AuAlI$_4$ (R$\bar{3}$m) by SevenNet-0 (machine-learned potential) (remark: doubtful: it includes the strain energy of another functional's geometry) → formation energy -0.36 eV/atom
SrCu2O2 (I41/amd), +1% biaxial strain in the (110) plane by PET-OMat-S (machine-learned potential) → volume 15.1 Å³/atom
ordered Na$_{0.5}$Li$_{2.5}$As (P3m1) by LDA → volume 16.6 Å³/atom
HfSiO$_4$ (Cmmm), -3% biaxial strain in the (001) plane by GW (G₀W₀@PBE) → calculated smallest direct gap 4.014 eV
zinc-blende AlSb, +1.6% uniaxial strain along [110] by PBE+D3(BJ) → lowest optical phonon at the zone centre (negative if imaginary) 313.3 cm⁻¹
In$_4$Al$_2$N$_3$As$_3$ (Pmm2) by PBE+D3 → calculated band gap 0.00 eV
BaAl$_2$HfO$_6$ (P4/mmm) by GGA-PBE → hole mass (harmonic mean over directions) 2.198 m_e, shear modulus (Hill average) 117.6 GPa, Young's modulus (Hill average) 291.4 GPa, elastic constant C11 306.7 GPa, elastic constant C12 166.2 GPa
10H-SiC (P3m1), +2.4% biaxial strain in the (0001) plane by GGA-PBEsol → static dielectric constant 10.9; vs observed: unstrained SiC (phase not stated, 6-layer polytype): static permittivity = 9.7 (given for both 3C and 6H polytypes)